DFT (r2SCAN) run on amorphous Ta39Ti29B24Nb8 (remark: a learned potential made the glass; the density missed its lab check) finished: elastic modulus = 141.193 GPa, mean coordination by solid-angle shells = 11.860, mean bond length by solid-angle shells = 2.799 Å
DFT (r2SCAN) run on V5Mn6Ga [Immm] finished: Young's modulus E = 177 GPa, Ranganathan–Ostoja-Starzewski anisotropy index = 0.59
DFT (r2SCAN) run on amorphous Zr72Al28 (remark: a learned potential made the glass) finished: elastic modulus = 84.509 GPa
DFT (r2SCAN) run on a-Zr50Pt35P15 (remark: a learned potential made the glass; the density missed its lab check) finished: elastic modulus = 92.907 GPa, mean coordination by solid-angle shells = 11.485, mean bond length by solid-angle shells = 2.975 Å
DFT (r2SCAN) run on a-Fe72Si15Zr13 (remark: a learned potential made the glass; the density missed its lab check) finished: elastic modulus = 130.546 GPa, mean coordination by solid-angle shells = 12.460, mean bond length by solid-angle shells = 2.658 Å
DFT (r2SCAN) run on amorphous Co86B14 (remark: a learned potential made the glass) finished: elastic modulus = 137.047 GPa
DFT (r2SCAN) run on a-Ti49B31Ta20 (remark: a learned potential made the glass; the density missed its lab check) finished: elastic modulus = 141.019 GPa, mean coordination by solid-angle shells = 11.570, mean bond length by solid-angle shells = 2.686 Å
DFT (r2SCAN) run on Zr2Fe7 [C2/m, No. 12] finished: Young's modulus E = 165 GPa
DFT (r2SCAN) run on a-Zr64Pt23W8Cu5 (remark: a learned potential made the glass) finished: elastic modulus = 72.772 GPa
DFT (r2SCAN) run on ScTaMn4 [R3m, No. 160] finished: Young's modulus E = 194 GPa, Poisson's coefficient ν = 0.09, B = 79.9 GPa, Ranganathan–Ostoja-Starzewski anisotropy index = 0.09
DFT (r2SCAN) run on a-W0.5Zr0.5 (remark: a learned potential made the glass) finished: elastic modulus = 93.945 GPa
DFT (r2SCAN) run on a-Ni57W43 (remark: a learned potential made the glass) finished: elastic modulus = 158.079 GPa
DFT (r2SCAN) run on a-Fe68B32 (remark: a learned potential made the glass) finished: elastic modulus = 198.418 GPa
DFT (r2SCAN) run on amorphous Fe68B27Al5 (remark: a learned potential made the glass) finished: elastic modulus = 169.758 GPa
DFT (r2SCAN) run on a-Fe64B22Si14 (remark: a learned potential made the glass) finished: elastic modulus = 173.019 GPa
DFT (r2SCAN) run on a-Co38Fe37B25 (remark: a learned potential made the glass) finished: elastic modulus = 179.802 GPa
DFT (r2SCAN) run on amorphous Fe69P24B7 (remark: a learned potential made the glass) finished: elastic modulus = 130.092 GPa
DFT (r2SCAN) run on a-Mo54Al17Ni17Zr12 (remark: a learned potential made the glass; the density missed its lab check) finished: elastic modulus = 128.582 GPa, mean coordination by solid-angle shells = 12.498, mean bond length by solid-angle shells = 2.827 Å
DFT (r2SCAN) run on a-Fe66Si18B16 (remark: a learned potential made the glass) finished: elastic modulus = 160.653 GPa
DFT (r2SCAN) run on a-W72Ti28 (remark: a learned potential made the glass) finished: elastic modulus = 156.874 GPa
DFT (r2SCAN) run on a-W59Ni25Ti9Al7 (remark: a learned potential made the glass) finished: elastic modulus = 163.142 GPa
DFT (r2SCAN) run on a-Zr68P19Si8Pt5 (remark: a learned potential made the glass; the density missed its lab check) finished: elastic modulus = 101.457 GPa, mean coordination by solid-angle shells = 11.763, mean bond length by solid-angle shells = 3.053 Å
DFT (r2SCAN) run on a-Fe76P15B9 (remark: a learned potential made the glass) finished: elastic modulus = 154.832 GPa
DFT (r2SCAN) run on a-Fe52Co28B20 (remark: a learned potential made the glass) finished: elastic modulus = 154.482 GPa
DFT (r2SCAN) run on a-Ta59Nb23Al18 (remark: a learned potential made the glass) finished: elastic modulus = 131.473 GPa
DFT (r2SCAN) run on a-W78Al22 (remark: a learned potential made the glass) finished: elastic modulus = 194.876 GPa
DFT (r2SCAN) run on glassy Co56B35Si9 (remark: a learned potential made the glass) finished: elastic modulus = 193.026 GPa
DFT (r2SCAN) run on glassy Zr63N16Si15Ni6 (remark: a learned potential made the glass; the density missed its lab check) finished: elastic modulus = 109.996 GPa, mean coordination by solid-angle shells = 11.183, mean bond length by solid-angle shells = 2.941 Å
DFT (r2SCAN) run on a-Cu60Al24Zr16 (remark: a learned potential made the glass; the density missed its lab check) finished: elastic modulus = 96.231 GPa, mean coordination by solid-angle shells = 12.090, mean bond length by solid-angle shells = 2.712 Å
DFT (r2SCAN) run on a-Fe65B22Ni13 (remark: a learned potential made the glass) finished: elastic modulus = 154.678 GPa
DFT (r2SCAN) run on a-Zr67Ta15Si10Cu8 (remark: a learned potential made the glass) finished: elastic modulus = 77.001 GPa
DFT (r2SCAN) run on a-Zr67Pt33 (remark: a learned potential made the glass) finished: elastic modulus = 67.778 GPa